First-principles data

At the DFT-HSE06 level, the (11-20) facet of trigonal Ta<sub>2</sub>NbSiC<sub>4</sub> in P3m1 (t<sub>film</sub> = 8.2 Å) shows a workfunction of 4.04 eV. At the DFT-r2SCAN level, a Ta atom occupying a W lattice site (TaW) in a sheet of ordered W<sub>0.5</sub>Mo<sub>0.5</sub>Te<sub>2</sub> (1 out of 6) shows an a-axis length of 3.571 Å, a b of 6.185 Å, a vertical height h between the lowest and highest atoms of 3.635 Å, a mean dopant-site bond length (CN = 6) of 2.772 Å and a change in the in-plane area per atom of 0.468 %. According to DFT (LDA), the (101) surface of La2PdO2 in I4/mmm (11.3 Å film) has a workfunction of 2.36 eV. At the vdW-DF-cx level, the (100) surface of ZrTaC2 in P4/nmm (6.4 Å film) (remark: doubtful: it includes the strain energy of another functional's geometry) shows a specific surface energy of 3.73 J/m². At the DFT-r2SCAN level, tetragonal Ti<sub>5</sub>Cu<sub>2</sub>Ni in I4/mmm (remark: doubtful: the average over energy may be far from the value at the Fermi level itself, and can even change the other way) shows a N(E) within ~0.4 eV of E<sub>F</sub> of 1.481 states/eV per atom. According to DFT-HSE06, Sn substituting for Al in MoPd6Al in P4/mmm (1 in 4) (remark: doubtful) has a total magnetic moment per cell of 6.402 Bohr magnetons. At the DFT-r2SCAN level, neutral La on the Ga site (LaGa) in rhombohedral La<sub>2</sub>Ir<sub>3</sub>Ga in R-3m (24-atom cell, chemical potentials of the pure elements) shows a defect formation energy of 2.29 eV. At the mBEEF level, a thin (001)-oriented layer of BaIr<sub>4</sub>In<sub>6</sub> (film thickness ~10 Å, plane indexed on the ordered lattice, Al replacing the outermost In atoms) shows a workfunction of 4.06 eV. At the HSE06+D3 level, a sheet of InAlS3 in C2/m (2 layers) shows a cleavage energy of 0.21 J/m². According to DFT-PBEsol, neutral Al on the Cu site (AlCu) (10-fold site) in monoclinic Y<sub>3</sub>Cu<sub>9</sub>Al<sub>2</sub> in C2/m (28-atom cell, chemical potentials of the pure elements) has a defect formation energy of -0.44 eV. At the DFT-PBEsol level, the neutral Pu vacancy (VPu) in tetragonal PuTe<sub>2</sub> in P4/nmm (Te-rich limit, 24-atom supercell) shows a defect formation energy of 0.26 eV. According to DFT-HSE06, the (100) facet of tetragonal VRuAg<sub>2</sub> in P4/nmm (t<sub>film</sub> = 8.8 Å) has a theoretical band-gap energy of 0.00 eV.